compound	symmetry	theory	nearest neighbours (Ag–Sn) [Å]	nearest neighbours (Ca–Sn) [Å]
CaAg4Sn12	No. 204	r²SCAN	2.76	3.70